Calculated properties

RPBE ΔSCF on r²SCAN+rVV10 geometries gives a C atom (bonded to 2 H, O and C) of intact adsorbed EtOH on uncovered (110) face of tungsten (coverage = 0.88/nm2) (remark: not checked against measurements) a core-level C 1s binding-energy shift (relative to C bonded to 2 H, O and C in gaseous EtOH, after adding the adsorbate-free surface's work function) of -0.85 eV. HSE gives oxygen interstitial defect in amorphous In-Ga-Zn oxide of metal composition In:Ga:Zn = 2:3:1 (site where it relaxes to a peroxide ion in the 0 charge state, with one O coordinated to In at 2.10 and 2.13 Å and the other to Ga at 1.91 Å and In at 2.33 Å) (remark: a learned potential made the glass; not checked against measurements, and a related check on crystals missed; the RPA puts such levels lower in energy; one site in one model) a (0/2-) level's depth below the conduction band minimum of 1.02 eV.